DFT-r2SCAN run on Hf2PdSb (space group P2_1/m) finished: lightness (L*) = 71, color coordinate a* = 2, CIELAB b* = 1, chroma (C*ab) = 2